{"formula": "the reaction CO* → C* + O* on Mo(110) precovered with 7.1 CO per nm²", "case": "1.12 nm² cell", "xc": "harmonic transition-state theory on r²SCAN+rVV10//rev-vdW-DF2", "remark": "the same calculation in rev-vdW-DF2 missed its lab check on clean surfaces' barriers; the layer rearranges into a higher form than its reference, and a lower one may exist; the barrier may be too high, as the path starts above the reactants' lowest state", "log10(k_rev/s⁻¹) at 300 °C, per site at unit coverages": -15.0}
{"formula": "elementary step SiI3N(CH3)2* + * → N(CH3)2* + SiI3* on Si-terminated Mo3Si(110)", "xc": "harmonic transition-state theory on optB88-vdW//rev-vdW-DF2", "remark": "the same calculation in rev-vdW-DF2 missed its lab check on barriers", "log10(k_rev/s⁻¹) at 300 °C, per site at unit coverages": 0.0, "log10 of the fraction of gas-phase collisions with the surface that lead to reaction at 300 °C": 0.0}
{"formula": "splitting of cyclo[CH(SiH3)CHCHCHCH]* into cyclopentadienyl* and SiH3* on C54-type TiSi2(111) with Si termination", "xc": "harmonic transition-state theory on RPBE//rev-vdW-DF2", "remark": "the surface itself rearranges", "log10(k_rev/s⁻¹) at 300 °C, per site at unit coverages": 5.5}
{"formula": "Ta(CH3CH(CH2)CH3)(CH3)3Cl* + H* → Ta(CH3)3Cl* + CH3CH(CH3)CH3* on the Al-terminated Al3Ta(110) surface", "xc": "harmonic transition-state theory on r²SCAN+rVV10//rev-vdW-DF2", "remark": "the same calculation in rev-vdW-DF2 missed its lab check on barriers", "log10(k_rev/s⁻¹) at 300 °C, per site at unit coverages": -9.9}
{"formula": "dissociation of adsorbed MoO2Br2 into MoO2Br* and Br* on Si-terminated t-MoSi2(112) (tetragonal)", "xc": "harmonic transition-state theory on r²SCAN+rVV10//rev-vdW-DF2", "remark": "the same calculation in rev-vdW-DF2 missed its lab check on barriers; the surface itself rearranges", "log10(k_rev/s⁻¹) at 300 °C, per site at unit coverages": 1.4}
{"formula": "surface reaction Al(CH3)2Cl* + TiI4* ⟶ Al(CH3)2ClI* + TiI3* on the Al-terminated Al3Ti(110) slab", "xc": "harmonic transition-state theory on optB88-vdW//rev-vdW-DF2", "remark": "the same calculation in rev-vdW-DF2 missed its lab check on barriers; close to its periodic image, so may depend on the cell's size; only an estimate, as no saddle converged", "log10(k_rev/s⁻¹) at 300 °C, per site at unit coverages": 8.2}
{"formula": "the reaction SiCl(CH3)3* → SiCl(CH3)2* + CH3* on Ru(0001)", "xc": "harmonic transition-state theory on RPBE//rev-vdW-DF2", "remark": "only an estimate, as no saddle converged; further bonds break past the saddle", "log10(k_rev/s⁻¹) at 300 °C, per site at unit coverages": -5.6, "log10 of the fraction of gas-phase collisions with the surface that lead to reaction at 300 °C": -20.2}
{"formula": "elementary step MoO2(NH)Br2* → MoO2(NH)Br* + Br* on β-Mo2N(001) (Mo/N termination)", "xc": "harmonic transition-state theory on rev-vdW-DF2", "remark": "this method missed its lab check on barriers; the program warned about an electronic state", "log10(k_rev/s⁻¹) at 300 °C, per site at unit coverages": 0.5}
{"formula": "H2 dissociation (H2* → 2 H*) on Rh(111) with 3.0 preadsorbed CH2CHCH2 per nm²", "case": "periodic surface cell of 1.01 square nanometres", "xc": "harmonic transition-state theory on RPBE//rev-vdW-DF2", "log10(k_rev/s⁻¹) at 300 °C, per site at unit coverages": 6.9, "log10 of the reactive sticking coefficient at 300 °C, neglecting site blocking by the layer": -2.9}
{"formula": "the reaction H2O* + O* → 2 OH* on Si-terminated TaSi2(10-12)", "xc": "harmonic transition-state theory on RPBE//rev-vdW-DF2", "log10(k_rev/s⁻¹) at 300 °C, per site at unit coverages": 9.2}
{"formula": "TiI2* -> TiI* + I* on γ-TiAl(110) with Al termination", "xc": "harmonic transition-state theory on RPBE//rev-vdW-DF2", "log10(k_rev/s⁻¹) at 300 °C, per site at unit coverages": 9.8}
{"formula": "the reaction CH3C* → CH3* + C* on Al/Sc-terminated Al3Sc(111)", "xc": "harmonic transition-state theory on RPBE//rev-vdW-DF2", "remark": "an adsorbed atom has sunk below the surface", "log10(k_rev/s⁻¹) at 300 °C, per site at unit coverages": -3.9}
{"formula": "Br2_ad → 2 Br_ad step on the Si-terminated (112) slab of tetragonal WSi2", "xc": "harmonic transition-state theory on RPBE//rev-vdW-DF2", "remark": "no saddle, as the path falls straight to the products; a reactant or product has no intact minimum", "log10(k_rev/s⁻¹) at 300 °C, per site at unit coverages": -4.5}
{"formula": "reaction CoCp2* + H* → Co(Cp)* + CpH* on Al/Co-terminated CoAl(110)", "xc": "harmonic transition-state theory on rev-vdW-DF2", "remark": "this method missed its lab check on barriers; the path may rise further; a lower path, on which other bonds change too, may exist; only an estimate, as no saddle converged", "log10(k_rev/s⁻¹) at 300 °C, per site at unit coverages": -10.8}